Calculated properties

Calculations on a Cl atom (in Cl2Si; bonded to Si) of reacted SiHCl3 (split into Cl2Si (on Rh), H (on Rh) and Cl (on Rh)) on clean Rh(111) (coverage = 1.01/nm2) with r²SCAN on r²SCAN+rVV10 geometries (remark: other products may be lower) yield a Bader charge on Cl in the ground state of -0.74 e, a Bader atomic charge q(Cl) in the core-hole final state, hole charge counted of -0.06 e and a change in adsorbate Bader electron population from the ground state to the core-hole state (overestimates electron transfer) of 0.84.